Task: estimate the r2SCAN result for tetragonal CaPd$_9$Sn$_2$ (space group P4/mmm).
Answer: ε$_2$^inter(0.5 eV) 39, ε$_2$^inter(0.75 eV) 41, ε$_2$^inter(1 eV) 46, ε$_2$^inter(1.25 eV) 50, ε$_2$^inter(1.5 eV) 39 and ε$_2$^inter(2 eV) 24

Task: estimate the r2SCAN result for tetragonal Y$_5$AuSe$_4$ (space group I4/m).
Answer: ε$_2$^inter(0.5 eV) 44, ε$_2$^inter(0.75 eV) 32, ε$_2$^inter(1 eV) 31, ε$_2$^inter(1.25 eV) 20, ε$_2$^inter(1.5 eV) 15 and ε$_2$^inter(2 eV) 8.5

Q: What does r2SCAN give for tetragonal TaV$_5$Mo$_2$ (space group I4/mmm)?
A: The ε$_2$^inter(3 eV) is 22 and the ε$_2$^inter(5 eV) is 15.

Q: What does r2SCAN give for LaMg6Zn4 (space group P-6m2)?
A: The ε$_2$^inter(0.5 eV) is 68, the ε$_2$^inter(0.75 eV) is 68, the ε$_2$^inter(1 eV) is 51, the ε$_2$^inter(1.25 eV) is 40, the ε$_2$^inter(1.5 eV) is 35 and the ε$_2$^inter(2 eV) is 22.

Q: What does r2SCAN give for Ca3Cu4Zn2 (space group C2/m)?
A: The ε$_2$^inter(0.5 eV) is 90, the ε$_2$^inter(0.75 eV) is 37, the ε$_2$^inter(1 eV) is 22, the ε$_2$^inter(1.25 eV) is 20, the ε$_2$^inter(1.5 eV) is 18 and the ε$_2$^inter(2 eV) is 12.

Q: What does r2SCAN give for tetragonal Ba$_2$PdAu$_4$Ga$_3$ (space group P-4m2)?
A: The ε$_2$^inter(0.5 eV) is 86, the ε$_2$^inter(0.75 eV) is 47, the ε$_2$^inter(1 eV) is 34, the ε$_2$^inter(1.25 eV) is 22, the ε$_2$^inter(1.5 eV) is 18 and the ε$_2$^inter(2 eV) is 15.

Task: estimate the r2SCAN+rVV10 result for rhombohedral Y$_8$AuGe$_3$Te$_4$ (space group R-3m).
Answer: ε$_2$^inter(0.5 eV) 27, ε$_2$^inter(0.75 eV) 12, ε$_2$^inter(1 eV) 12, ε$_2$^inter(1.25 eV) 11, ε$_2$^inter(1.5 eV) 9.6 and ε$_2$^inter(2 eV) 10

Q: What does r2SCAN+U give for cubic Cu$_3$MgCo$_4$O$_{12}$ (space group Im-3)?
A: The ε$_2$^inter(3 eV) is 8.6 and the ε$_2$^inter(5 eV) is 5.7.

Task: estimate the r2SCAN result for monoclinic Sr$_2$AgGe$_2$ (space group C2/m).
Answer: ε$_2$^inter(3 eV) 13 and ε$_2$^inter(5 eV) 5.5

Q: What does r2SCAN give for tetragonal CaIr$_4$Sn$_6$ (space group I-42m)?
A: The ε$_2$^inter(3 eV) is 20 and the ε$_2$^inter(5 eV) is 11.

Q: What does r2SCAN give for hexagonal Ba$_2$CaZn$_6$ (space group P6/mmm)?
A: The ε$_2$^inter(3 eV) is 4.5 and the ε$_2$^inter(5 eV) is 4.1.

Q: What does r2SCAN give for SrPd4Si4 (space group P42/nmc)?
A: The ε$_2$^inter(0.5 eV) is 25, the ε$_2$^inter(0.75 eV) is 37, the ε$_2$^inter(1 eV) is 33, the ε$_2$^inter(1.25 eV) is 31, the ε$_2$^inter(1.5 eV) is 23 and the ε$_2$^inter(2 eV) is 21.

Q: What does r2SCAN give for La4PdZn3 (space group P4/mmm)?
A: The ε$_2$^inter(3 eV) is 8.6 and the ε$_2$^inter(5 eV) is 8.4.

Task: estimate the r2SCAN+rVV10 result for cubic CaLa$_6$Se$_8$ (space group Fm-3m).
Answer: ε$_2$^inter(3 eV) 0.89 and ε$_2$^inter(5 eV) 7.3

Q: What does r2SCAN give for C14 Laves phase Mg$_2$Cu$_3$Si?
A: The ε$_2$^inter(3 eV) is 13 and the ε$_2$^inter(5 eV) is 5.6.

Q: What does r2SCAN give for orthorhombic Mg$_2$ZrIr$_3$ (space group Cmmm)?
A: The ε$_2$^inter(3 eV) is 12 and the ε$_2$^inter(5 eV) is 11.

Task: estimate the r2SCAN result for cubic TiCoRhSi (space group F-43m).
Answer: ε$_2$^inter(3 eV) 21 and ε$_2$^inter(5 eV) 14

Q: What does r2SCAN give for cubic ordered Mg$_{1.5}$Zn$_{0.5}$Ni (space group Fd-3m)?
A: The ε$_2$^inter(0.5 eV) is 83, the ε$_2$^inter(0.75 eV) is 33, the ε$_2$^inter(1 eV) is 28, the ε$_2$^inter(1.25 eV) is 28, the ε$_2$^inter(1.5 eV) is 27 and the ε$_2$^inter(2 eV) is 19.

Q: What does r2SCAN give for orthorhombic CaAuGe (space group Pnma)?
A: The ε$_2$^inter(0.5 eV) is 17, the ε$_2$^inter(0.75 eV) is 21, the ε$_2$^inter(1 eV) is 23, the ε$_2$^inter(1.25 eV) is 26, the ε$_2$^inter(1.5 eV) is 17 and the ε$_2$^inter(2 eV) is 14.

Task: estimate the r2SCAN result for Y3Mg3Rh2Ga (space group P-62m).
Answer: ε$_2$^inter(3 eV) 12 and ε$_2$^inter(5 eV) 5.1

Task: estimate the r2SCAN result for Ba3SrAg4 (space group Pmm2).
Answer: ε$_2$^inter(3 eV) 4.7 and ε$_2$^inter(5 eV) 3.0

Task: estimate the r2SCAN result for orthorhombic Ca$_4$PtCu$_3$ (space group Pmm2).
Answer: ε$_2$^inter(3 eV) 6.1 and ε$_2$^inter(5 eV) 4.0

Q: What does r2SCAN give for tetragonal MgMnCu$_4$In$_2$ (space group P4/mmm)?
A: The ε$_2$^inter(3 eV) is 16 and the ε$_2$^inter(5 eV) is 5.8.

Task: estimate the r2SCAN result for Mg16InAl12 (space group I-43m).
Answer: ε$_2$^inter(0.5 eV) 165, ε$_2$^inter(0.75 eV) 111, ε$_2$^inter(1 eV) 107, ε$_2$^inter(1.25 eV) 84, ε$_2$^inter(1.5 eV) 54 and ε$_2$^inter(2 eV) 23